{"formula": "TlMnCrCl6", "sg": "P312", "xc": "r2SCAN+U+rVV10", "formation enthalpy [eV per atom]": -1.42}
{"formula": "cubic V6AlP (vanadium aluminum phosphide)", "sg": "Pm-3", "xc": "r2SCAN meta-GGA", "formation enthalpy [eV per atom]": -0.43}
{"formula": "orthorhombic Pd-Pt-Au compound PdPtAu4", "sg": "Amm2", "xc": "r2SCAN meta-GGA", "formation enthalpy [eV per atom]": -0.01}
{"formula": "rhombohedral Sn7Te10 (tin telluride)", "sg": "R-3m", "xc": "r2SCAN+rVV10", "formation enthalpy [eV per atom]": -0.24}
{"formula": "hexagonal Sc-Rh-Al compound Sc6RhAl2", "sg": "P-62m", "xc": "r2SCAN meta-GGA", "formation enthalpy [eV per atom]": -0.46}
{"formula": "monoclinic WP4O12", "sg": "C2/c", "xc": "r2SCAN+U", "formation enthalpy [eV per atom]": -2.28}
{"formula": "monoclinic NaTiP2O7", "sg": "P2_1/c", "xc": "r2SCAN+U", "formation enthalpy [eV per atom]": -2.74}
{"formula": "V11W2", "sg": "R-3m", "xc": "r2SCAN meta-GGA", "formation enthalpy [eV per atom]": 0.04}
{"formula": "Pt2FeGe", "sg": "Fmmm", "xc": "r2SCAN meta-GGA", "formation enthalpy [eV per atom]": -0.28}
{"formula": "monoclinic Rb2CrU2Se6 (rubidium chromium uranium selenide)", "sg": "C2/m", "xc": "r2SCAN+rVV10", "formation enthalpy [eV per atom]": -1.39}
{"formula": "Y3Te2S", "sg": "C2/m", "xc": "r2SCAN+rVV10", "formation enthalpy [eV per atom]": -1.79}
{"formula": "BiFeO3", "sg": "R-3c", "xc": "r2SCAN+U", "formation enthalpy [eV per atom]": -1.47}